compound & system & method & remark & result \\
\hline
the reaction HCO* → CO* + H* on Mo(111) & - & r²SCAN+rVV10//rev-vdW-DF2 & not checked against measurements & reaction energy for separately adsorbed reactants and products -0.62 eV \\
organosilicate glass (SiCOH) with 25% of the bridging O atoms replaced by CH2 (Si32C16O48H32 supercell) & reaction Si-C + NH3 → Si-NH2 + H-C of one molecule with one Si-C bond, minimum over the sampled bonds of this type & PBE0-D3(BJ) on r²SCAN+rVV10 geometries & the same calculation in r2SCAN+rVV10 missed its lab check on reaction energies; the glass is a bond-switching model & reaction energy ΔE referenced to the isolated molecule and the bare glass, negative if favorable -0.67 eV \\
bare Si(100), with buckled dimers (p(2×2)) & reaction AlMe3 → AlMe2* + Me* (dissociative adsorption), 1.18 nm² cell & RPBE//r²SCAN+rVV10 & not checked against measurements & ΔE_rxn (separated reactants → product) -1.69 eV; reaction energy (from the separated reactants to the product, at the best site found) -1.83 eV \\
the reaction Al(CH3)2* + RuCl2(CO)3* → Al(CH3)2Cl* + RuCl(CO)3* on Al-terminated RuAl(100) & - & optB88-vdW//rev-vdW-DF2 & this method puts whole depositions too far uphill & reaction energy for separately adsorbed reactants and products -1.18 eV \\
the reaction W(Cp)* → W* + (Cp)* on W(110) & - & RPBE//rev-vdW-DF2 & this method puts whole depositions too far uphill & reaction energy for separately adsorbed reactants and products 0.57 eV \\
F-covered Al(111) (8.2 F atoms per nm² on the terrace) & etch step *AlF + *F → AlF2(g) (the Al is an adatom, and takes F from the terrace), 1.10 nm² supercell & r²SCAN+rVV10 & not checked against measurements; other bonds change too; the initial surface has a lower form; the open-shell product is less sure & E_rxn to the isolated products 1.49 eV \\
methylated amorphous SiO2 with 2.8 Si-CH3/nm² and 1.4 OH/nm² (model of SiOCH) & reaction O-[C3H9Si]* + RuCpEt(CO)2 → O-Ru(C5H5)(CO)2* + [C3H9Si]Et (RuCpEt(CO)2 = dicarbonyl(cyclopentadienyl)(ethyl)ruthenium) at a full inhibitor layer of (dimethylamino)trimethylsilane (bound by SiMe3(NMe2) + H* → SiC3H9* + C2H7N; 0.7 per nm²), surface cell area 1.45 nm² & HSE06-D3(BJ)//r²SCAN+rVV10 & not checked against measurements; a spectator ligand has slipped on or left its metal; one patch of a glass that a learned potential made; the slab may have a lower form & ΔE_rxn (separated reactants → adsorbed products) 1.71 eV; ΔEr for non-interacting reactants going to non-interacting products 2.53 eV \\
the reaction AlH(CH3)2* + RhF6* → AlH(CH3)2F* + RhF5* on Al/Rh-terminated RhAl(110) & - & rev-vdW-DF2 & this method puts whole depositions too far uphill; a bond is so stretched that an adsorbate may be little more than its pieces; a pose with a barely broken bond is lower & reaction energy for separately adsorbed reactants and products -3.76 eV \\
the reaction RuO(C6H6)* → RuO* + C6H6* on Ru(10-15) & - & r²SCAN+rVV10//rev-vdW-DF2 & this method puts whole depositions too far uphill; a bond is so stretched that an adsorbate may be little more than its pieces & reaction energy for separately adsorbed reactants and products -0.38 eV \\
decomposition of adsorbed Si(CH3)(OC(CH3)(CHC(CH3)(O))) to adsorbed SiOC(CH3)(CHC(CH3)(O)) and adsorbed CH3 on Cu(111) & - & rev-vdW-DF2 & not checked against measurements & reaction energy for separately adsorbed reactants and products 1.10 eV \\
a-Al2O3 with an OH site density of 7.2 sites/nm² & reaction O-H* + MoOCl4 → O-MoOCl3* + HCl, surface cell area 1.11 nm² & rev-vdW-DF2//r²SCAN+rVV10 & not checked against measurements; one patch of a glass that a learned potential made; the slab has a lower form & ΔE_rxn (separated reactants → separated products, surface annealed) -1.10 eV \\
the reaction chain-C6* → CCCC* + C2* on Si-terminated tetragonal MoSi2(112) & chain-C6: a chain of bare carbon atoms & r²SCAN+rVV10//rev-vdW-DF2 & not checked against measurements & reaction energy for separately adsorbed reactants and products 1.29 eV \\